Simulation summary

gaseous AsH2(tBu), name: (tert-butyl)arsine | CCSD(T)//ωB97X-D3(BJ) | ionisation energy (vertical): 9.17 eV | adiabatic ionization energy: 8.58 eV
gaseous Ir(EtCp), name: (ethylcyclopentadienyl)iridium | PBE0-D3(BJ)//ωB97X-D3(BJ) (remark: not checked against measurements) | ionisation energy (vertical): 6.37 eV | adiabatic ionization energy: 6.23 eV | EA_vert: 0.97 eV | adiabatic electron affinity: 1.07 eV | anion vertical detachment energy: 1.19 eV
gaseous MoCpMe, name: (cyclopentadienyl)(methyl)molybdenum | ωB97M-V//ωB97X-D3(BJ) (remark: not checked against measurements) | ionisation energy (vertical): 6.39 eV | adiabatic ionization energy: 6.16 eV | EA_vert: 0.45 eV | adiabatic electron affinity: 0.52 eV | anion vertical detachment energy: 0.76 eV
gaseous XeF3, name: xenon trifluoride | ωB97M-V//ωB97X-D3(BJ) (remark: not checked against measurements; spin-contaminated) | ionisation energy (vertical): 12.26 eV
gaseous Si(nBu)Cl3, name: butyltrichlorosilane | r²SCAN-D4//ωB97X-D3(BJ) (remark: not checked against measurements) | ionisation energy (vertical): 10.11 eV | adiabatic ionization energy: 9.49 eV | anion vertical detachment energy: 2.54 eV
gaseous BaH, name: barium monohydride | B2GP-PLYP-D3(BJ)//ωB97X-D3(BJ) (remark: not checked against measurements) | ionisation energy (vertical): 4.79 eV | adiabatic ionization energy: 4.76 eV | EA_vert: 0.67 eV | adiabatic electron affinity: 0.71 eV | anion vertical detachment energy: 0.72 eV
gaseous Zn(NEtMe)2, name: bis(ethylmethylamido)zinc | ωB97M-V//ωB97X-D3(BJ) (remark: not checked against measurements) | ionisation energy (vertical): 7.50 eV | adiabatic ionization energy: 7.19 eV
gaseous Co(SiCl3)(CO)4, name: tetracarbonyl(trichlorosilyl)cobalt | r²SCAN-D4//ωB97X-D3(BJ) (remark: not checked against measurements; the double hybrid and the other functionals disagree) | ionisation energy (vertical): 9.24 eV | adiabatic ionization energy: 8.64 eV | EA_vert: 0.77 eV | adiabatic electron affinity: 1.74 eV | anion vertical detachment energy: 2.77 eV
gaseous GeH3(SiH3), name: (silyl)germane | B2GP-PLYP-D3(BJ)//ωB97X-D3(BJ) | ionisation energy (vertical): 10.43 eV
gaseous Ta(SH)4, name: tetrakis(sulfanyl)tantalum | CCSD(T)//ωB97X-D3(BJ) (remark: not checked against measurements) | ionisation energy (vertical): 7.27 eV | adiabatic ionization energy: 6.83 eV | EA_vert: 1.30 eV
gaseous AuMe(CO), name: carbonyl(methyl)gold | B2GP-PLYP-D3(BJ)//ωB97X-D3(BJ) (remark: not checked against measurements) | ionisation energy (vertical): 9.62 eV | adiabatic ionization energy: 9.34 eV | adiabatic electron affinity: 0.06 eV | anion vertical detachment energy: 0.75 eV
gaseous SiCl2(SH), name: dichloro(sulfanyl)silicon | r²SCAN-D4//ωB97X-D3(BJ) (remark: not checked against measurements) | ionisation energy (vertical): 8.61 eV | adiabatic ionization energy: 7.49 eV | EA_vert: 1.49 eV | adiabatic electron affinity: 2.45 eV | anion vertical detachment energy: 3.32 eV
gaseous Pd(PF3), name: (trifluorophosphine)palladium | ωB97M-V//ωB97X-D3(BJ) (remark: not checked against measurements) | ionisation energy (vertical): 8.76 eV | adiabatic ionization energy: 8.40 eV | EA_vert: 0.40 eV | adiabatic electron affinity: 0.52 eV | anion vertical detachment energy: 0.60 eV
gaseous Au(N2), name: (dinitrogen)gold | CCSD(T)//ωB97X-D3(BJ) (remark: not checked against measurements) | ionisation energy (vertical): 9.04 eV | adiabatic ionization potential with rearrangement of the cation: 8.11 eV | EA_vert: 2.28 eV | adiabatic electron affinity: 2.31 eV | anion vertical detachment energy: 2.32 eV
gaseous FeF(CO), name: carbonylfluoroiron | r²SCAN-D4//ωB97X-D3(BJ) (remark: not checked against measurements; not a one-electron transition, so may not be a spectrum's first strong band) | ionisation energy (vertical): 9.10 eV
gaseous TiO(OH)2, name: dihydroxooxotitanium | r²SCAN-D4//ωB97X-D3(BJ) (remark: not checked against measurements) | ionisation energy (vertical): 11.03 eV | adiabatic ionization energy: 9.93 eV | EA_vert: 0.89 eV | adiabatic electron affinity: 1.17 eV | anion vertical detachment energy: 1.37 eV